Computed values

When Nb on Hf's site beside a vacancy of S in free-standing monolayer 1T-HfS2 is calculated with rev-vdW-DF2 (remark: such values missed their lab check), the transition level above valence band (+2/+1) is 0.51 eV, the transition level below conduction band (+2/+1) is 0.71 eV, the transition level relative to the vacuum level (+2/+1) is -6.01 eV, the transition level above valence band (+1/0) is 0.90 eV, the transition level below conduction band (+1/0) is 0.33 eV and the transition level relative to the vacuum level (+1/0) is -5.62 eV. We ran DD-r²SCAN on Sb on Si's site in β-Si3N4 (space group P63/m) (net spin 1 μB at charge 0 and 0 μB at charge -1, in a metastable form at charge -1) (remark: one charge is never the lowest (negative U)) and found that its transition level above valence band (0/-1) is 4.31 eV and its transition level below conduction band (0/-1) is 2.64 eV. When a Si vacancy defect paired with a H interstitial in zinc blende Si0.5Ge0.5 (an ordered alloy, in its lowest form at each charge) is calculated with HSE06 (remark: the spin is unsure; not checked against measurements), the transition level above valence band (0/-1) is 0.46 eV, the pressure coefficient of the transition level's height above the valence band (0/-1) is 1 meV/GPa and the pressure coefficient of the transition level's depth below the conduction band (0/-1) is -18 meV/GPa. When a single vacancy paired with a Cl interstitial in diamond cubic Si (net spin 0 μB at charge +1 and 1 μB at charge 0) is calculated with DD-r²SCAN (remark: may be a broken-symmetry spin state), the transition level above valence band (+1/0) is 0.66 eV and the transition level below conduction band (+1/0) is 0.49 eV. We ran r2SCAN on W substituting for In in InGaZnO4 (space group P2/m, no. 10) (with its cations ordered, on the In site with 6 O neighbours at a mean 2.19 Å, net spin 1 μB at charge +2 and 2 μB at charge +1) (remark: one charge would lose its carrier to a band; this method missed its lab check) and found that its transition level above valence band (+2/+1) is 1.79 eV and its transition level below conduction band (+2/+1) is 0.00 eV. When Al on Ga's site next to interstitial F in wurtzite GaN (space group P63mc) (in its lowest form at each charge) is calculated with HSE06 (remark: not checked against measurements), the transition level above valence band (+1/-1) is 0.72 eV, the pressure coefficient of the transition level's height above the valence band (+1/-1) is -10 meV/GPa and the pressure coefficient of the transition level's depth below the conduction band (+1/-1) is 48 meV/GPa. We ran DD-RSH-CAM on Sr on Ti's site in rutile TiO2 (space group P42/mnm) and found that its transition level above valence band (0/-1) is 0.35 eV, its transition level below conduction band (0/-1) is 3.73 eV, its transition level above valence band (-1/-2) is 1.01 eV and its transition level below conduction band (-1/-2) is 3.07 eV. We ran r²SCAN with HSE06 band edges on P substituting for O in rutile GeO2 (space group P42/mnm, no. 136) (remark: an unsure finite-size correction; the host's gap may be too narrow; this method missed its lab check) and found that its transition level above valence band (+5/+3) is 1.89 eV, its transition level below conduction band (+5/+3) is 1.87 eV, its transition level above valence band (+3/0) is 2.54 eV and its transition level below conduction band (+3/0) is 1.22 eV. We ran DD-RSH-CAM on H substituting for O in α-quartz SiO2 (space group P3221, no. 154) (remark: the host's gap may be too wide; this method missed its lab check) and found that its transition level above valence band (+1/0) is 7.07 eV, its transition level below conduction band (+1/0) is 3.85 eV, its transition level above valence band (0/-1) is 7.54 eV and its transition level below conduction band (0/-1) is 3.38 eV. We ran DD-r²SCAN on La substituting for Zr in zircon-type ZrSiO4 (in its lowest form at each charge) (remark: not checked against measurements) and found that its transition level above valence band (0/-1) is 1.06 eV, its pressure coefficient of the transition level's height above the valence band (0/-1) is -4 meV/GPa and its pressure coefficient of the transition level's depth below the conduction band (0/-1) is 31 meV/GPa. When gold atom replacing tellurium in a free-standing 2H-MoTe2 monolayer is calculated with r²SCAN+rVV10 + spin-orbit coupling (remark: such values missed their lab check), the transition level above valence band (+1/0) is 0.17 eV, the transition level below conduction band (+1/0) is 0.86 eV, the transition level relative to the vacuum level (+1/0) is -4.77 eV, the transition level above valence band (0/-1) is 0.80 eV, the transition level below conduction band (0/-1) is 0.24 eV and the transition level relative to the vacuum level (0/-1) is -4.14 eV. When K on In's site in InAl7N8 (space group Cm) (an ordered alloy) is calculated with HSE06 (remark: the host's gap may be too narrow), the transition level above valence band (-1/-2) is 2.34 eV and the transition level below conduction band (-1/-2) is 2.21 eV. When a Ru interstitial in cubic Y2O3 is calculated with HSE06 (remark: a lower state may be missing; less sure for a partly filled d or f shell; the host's gap may be too narrow; this method missed its lab check), the transition level above valence band (+3/+2) is 1.56 eV, the transition level below conduction band (+3/+2) is 4.09 eV, the transition level above valence band (+2/+1) is 3.63 eV, the transition level below conduction band (+2/+1) is 2.03 eV, the transition level above valence band (+1/0) is 4.19 eV and the transition level below conduction band (+1/0) is 1.47 eV. We ran r2SCAN on a vacancy of O in HfSiO4 (space group I41/amd) (net spin 1 μB at charge -1 and 0 μB at charge -2) (remark: one charge is never the lowest (negative U); the spin is unsure; a lower electronic state was found; this method missed its lab check) and found that its transition level above valence band (-1/-2) is 5.47 eV and its transition level below conduction band (-1/-2) is 0.52 eV. We ran rev-vdW-DF2 on an adatom of H on free-standing monolayer WS2 (2H) under 2% biaxial compression (remark: the same atoms are lower as another defect; such values missed their lab check) and found that its transition level above valence band (+1/0) is 0.81 eV, its transition level below conduction band (+1/0) is 1.06 eV and its transition level relative to the vacuum level (+1/0) is -5.03 eV. When Na on Al's site in α-Al2O3 (space group R-3c) is calculated with HSE06 (remark: the host's gap may be too narrow), the transition level above valence band (0/-1) is 0.68 eV, the transition level below conduction band (0/-1) is 7.43 eV, the transition level above valence band (-1/-2) is 1.57 eV and the transition level below conduction band (-1/-2) is 6.54 eV. We ran r²SCAN with HSE06 band edges on Ta substituting for Te in paratellurite (TeO2) (remark: spin-orbit coupling matters here, and is left out; less sure for a partly filled d or f shell; the host's gap may be too narrow; this method missed its lab check) and found that its transition level above valence band (+1/-1) is 2.56 eV and its transition level below conduction band (+1/-1) is 1.61 eV. When a vacancy of In in bixbyite In2O3 (space group Ia-3) (on the In site with 6 O neighbours at a mean 2.18 Å, net spin 1 μB at charge -2 and 0 μB at charge -3, in a metastable form at charge -2) is calculated with HISS (remark: one charge is never the lowest (negative U); this method missed its lab check), the transition level above valence band (-2/-3) is 2.27 eV and the transition level below conduction band (-2/-3) is 1.28 eV. When interstitial Al in zinc-blende InAs (space group F-43m) is calculated with DD-RSH-CAM (remark: a lower state may be missing; spin-orbit coupling matters here, and is left out; a less sure level; this method missed its lab check), the transition level above valence band (+3/+2) is 0.47 eV and the transition level below conduction band (+3/+2) is 0.06 eV. When a Co interstitial in baddeleyite-type HfO2 is calculated with r²SCAN with HSE06 band edges (remark: a lower state may be missing; less sure for a partly filled d or f shell; the host's gap may be too narrow), the transition level above valence band (+2/+1) is 3.00 eV, the transition level below conduction band (+2/+1) is 2.69 eV, the transition level above valence band (+1/0) is 4.19 eV, the transition level below conduction band (+1/0) is 1.49 eV, the transition level above valence band (0/-1) is 4.59 eV and the transition level below conduction band (0/-1) is 1.09 eV. When a Fe interstitial in ordered Ge0.25Si0.75 (space group P-4m2, no. 115) (an ordered alloy) is calculated with DD-RSH-CAM (remark: a lower state may be missing; less sure for a partly filled d or f shell; a charge may not be stable; this method missed its lab check), the transition level above valence band (+2/+1) is 0.17 eV and the transition level below conduction band (+2/+1) is 0.72 eV. We ran HSE06 on a H interstitial in cubic Sc2O3 (remark: a lower state may be missing; the host's gap may be too narrow) and found that its transition level above valence band (+1/-1) is 3.80 eV and its transition level below conduction band (+1/-1) is 1.91 eV. We ran rev-vdW-DF2 on Zn_Sn in free-standing puckered monolayer SnSe (remark: one charge is never the lowest in HSE06 (negative U); such values missed their lab check) and found that its transition level above valence band (0/-1) is 1.30 eV, its transition level below conduction band (0/-1) is -0.29 eV, its transition level relative to the vacuum level (0/-1) is -3.24 eV, its transition level above valence band (-1/-2) is 1.26 eV, its transition level below conduction band (-1/-2) is -0.25 eV and its transition level relative to the vacuum level (-1/-2) is -3.27 eV. When a vacancy of Mo beside a vacancy of S in free-standing monolayer 2H-MoS2 is calculated with rev-vdW-DF2 (remark: such values missed their lab check), the transition level above valence band (-1/-2) is 1.97 eV, the transition level below conduction band (-1/-2) is -0.25 eV and the transition level relative to the vacuum level (-1/-2) is -4.19 eV. We ran rev-vdW-DF2 on an adatom of Cl on free-standing monolayer 1T-HfSe2 (remark: depends on the cell's size; one charge is never the lowest in HSE06 (negative U); such values missed their lab check) and found that its transition level above valence band (+1/0) is -0.42 eV, its transition level below conduction band (+1/0) is 0.99 eV and its transition level relative to the vacuum level (+1/0) is -6.11 eV. We ran rev-vdW-DF2 on Co interstitial impurity inside a free-standing octahedral (1T) SnS2 monolayer (remark: the same atoms are lower as another defect; such values missed their lab check) and found that its transition level above valence band (0/-1) is 1.46 eV, its transition level below conduction band (0/-1) is 0.02 eV and its transition level relative to the vacuum level (0/-1) is -5.48 eV. We ran HSE06 on O substituting for Se in cristobalite-like GeSe2 (space group I-42d, no. 122) (remark: a charge may not be stable; the carriers may be the host's own; the host's gap may be too narrow) and found that its transition level above valence band (0/-2) is 2.28 eV and its transition level below conduction band (0/-2) is 0.20 eV. We ran HSE06 on a Ta interstitial in rhombohedral InSe (remark: a lower state may be missing; spin-orbit coupling matters here, and is left out; less sure for a partly filled d or f shell; a charge may not be stable; this method missed its lab check) and found that its transition level above valence band (+3/+2) is 0.23 eV and its transition level below conduction band (+3/+2) is 0.93 eV. When C substituting for O paired with N substituting for O in monoclinic ZrO2 (in its lowest form at each charge) is calculated with r2SCAN (remark: not checked against measurements), the transition level above valence band (+3/+2) is 2.20 eV, the pressure coefficient of the transition level's height above the valence band (+3/+2) is -9 meV/GPa and the pressure coefficient of the transition level's depth below the conduction band (+3/+2) is 10 meV/GPa. We ran HSE06 on substitutional Ru on the Pt site in freestanding 1T-PtS2 monolayer (remark: such values missed their lab check) and found that its transition level above valence band (0/-1) is 1.43 eV, its transition level below conduction band (0/-1) is 1.26 eV and its transition level relative to the vacuum level (0/-1) is -5.59 eV. We ran DD-RSH-CAM on Y on Al's site in Al7BN8 (space group Cm) (an ordered alloy, on the 4b site with 4 N neighbours at a mean 1.90 Å) and found that its transition level above valence band (+3/+2) is 1.22 eV and its transition level below conduction band (+3/+2) is 4.69 eV. We ran r2SCAN on an extra Sr atom in amorphous SiO2 (mean over cells' lowest sites) (remark: not checked against measurements; a learned potential made the glass) and found that its transition level above valence band (+2/0) is 4.10 eV.